When Cu2SiTe3 (Imm2) is calculated with r2SCAN+rVV10, the formation enthalpy is -0.09 eV/atom.

We ran r2SCAN+rVV10 on Y2NbS5 (P-1, #2) and found that its crystallographic density Dx is 4.32 g/cm³, its decomposition energy (negative if stable) is 76 meV/atom and its E_coh per atom is 5.76 eV/atom.

We ran DFT (r2SCAN) on YGa4N5 (Pmn21) and found that its mean atomic volume is 12.2 Å³/atom.

We ran r2SCAN0 on Li3AlF6 (C2/m) and found that its magnetization M is 0.00 μB/atom.

We ran DFT (r2SCAN) on Y2PtO5 (C2/m, #12) and found that its mean atomic volume is 13.4 Å³/atom.

We ran DFT (r2SCAN) on NiPd6Cu7 (R-3, #148) and found that its calculated electronic band gap is 0.00 eV.

When Ni4B3(001) (C2/c, #15) (non-spin-polarized) is calculated with DFT (r2SCAN), the surface formation energy is 2.11 J/m^2.

When Ag3RuS8 (P2/m, #10) is calculated with optB86b-vdW, the magnetization M is 0.00 μB/atom.

We ran DFT (r2SCAN) on SrRu2S5 (C2/m, #12) and found that its formation enthalpy is -0.79 eV/atom.

When CrTi3Se6S2 (P-3m1, #164) is calculated with r2SCAN+rVV10 (remark: the magnetic order is undecided), the magnetization M is 0.19 μB/atom.

We ran DFT (r2SCAN) on La2V2Ge3 (Pm, #6) and found that its highest magnetic moment on any atom is 1.21 μB, its μ0M is 0.00 T, its magnitude of the spin polarization at the Fermi level is 0.00 % and its FM stabilisation energy against the most favourable competing order is -18 meV per magnetic atom.

When YNiZn4 (Cmmm, #65) is calculated with DFT (r2SCAN), the magnetization M is 0.00 μB/atom.